Computed values

formula; space group; case; theory; remark; result
CoFeNiPt; Pm; superlattice, 2/2 stacking; PBEsol; -; heat of formation -0.10 eV atom⁻¹
CoFe₄NiPt₆; P4/mmm; superlattice, 1/1 stacking; PET-OMat-S (machine-learned potential); -; incompressibility 174 GPa
S₂SnZn; -; two-dimensional crystal, bilayer, 0° twist, S at the hollow site; r2SCAN+rVV10; doubtful; electron work function 3.32 eV
AgTe₂Y; P3̄m1; -; PET-OMat-S (machine-learned potential); -; heat of formation -0.92 eV atom⁻¹
CHfMgNb; P2/m; superlattice, 1/1 stacking; PBEsol+DMFT; -; computed bandgap 0.00 eV
RuSc₂; P4/mmm; -; PET-OMAD-S (machine-learned potential); -; volume per atom 18.7 Å3/atom
Au₂Cs₂SeTe; C2/m; superlattice, 2/2 stacking; PBEsol; -; volume per atom 38.5 Å3/atom
Ir₂NiSi₂; P3̄m1; -; r²SCAN; -; "a-axis lattice constant 3.932 Å; lattice parameter c 5.003 Å; ρ 12.38 g cm⁻³; average nearest-neighbor distance 2.382 Å; average nearest-neighbor distance around Ni (CN = 6) 2.450 Å"